Simulation summary

Within PBE0-D3(BJ)//ωB97X-D3(BJ), the gas-phase dissociative ionization e⁻ + Ta(NEt)Br3 → Ta(NEt)Br2 + Br⁺ + 2 e⁻ (remark: not checked against measurements) is found to have a thermochemical threshold energy at 0 K of 16.00 eV.

the gas-phase dissociative ionization e⁻ + GaH2Me → GaH2⁺ + CH3 + 2 e⁻ was studied in ωB97M-V//ωB97X-D3(BJ) (remark: not checked against measurements), where its thermochemical threshold energy at 0 K equals 10.18 eV.

Within ωB97M-V//ωB97X-D3(BJ), the gas-phase dissociative ionization e⁻ + CrMe2 → CrMe⁺ + CH3 + 2 e⁻ (remark: not checked against measurements) is found to have a thermochemical threshold energy at 0 K of 9.22 eV.

Within r²SCAN-D4//ωB97X-D3(BJ), the gas-phase dissociative electron attachment e⁻ + SiMe2(NCO) → SiMe2 + NCO⁻ (remark: not checked against measurements) is found to have a thermochemical threshold energy at 0 K of 0.95 eV.

the gas-phase dissociative electron attachment e⁻ + Co(CO)2(NO)(OH2) → Co(CO)2(OH2)⁻ (as loosely held pieces) + NO was studied in B2GP-PLYP-D3(BJ)//ωB97X-D3(BJ) (remark: not checked against measurements; a ground state's spin is unsure), where its thermochemical threshold energy at 0 K equals 1.17 eV.

Within ωB97M-V//ωB97X-D3(BJ), the gas-phase dissociative ionization e⁻ + NbO(OMe)2 → Nb(OMe)2 + O⁺ + 2 e⁻ (remark: not checked against measurements) is found to have a thermochemical threshold energy at 0 K of 20.92 eV.

Within B2GP-PLYP-D3(BJ)//ωB97X-D3(BJ), the gas-phase dissociative ionization e⁻ + THF → C4H7O (SMILES [CH]1CCCO1) + H⁺ + 2 e⁻ (parent molecule: tetrahydrofuran) (remark: this method's mean absolute error is over its lab check's limit) is found to have a thermochemical threshold energy at 0 K of 17.42 eV.

dissociative electron attachment to gas-phase InBr3(C2H4) yielding InBr2(C2H4)⁻ + Br was studied in ωB97M-V//ωB97X-D3(BJ) (remark: not checked against measurements), where its thermochemical threshold energy at 0 K equals 0.17 eV.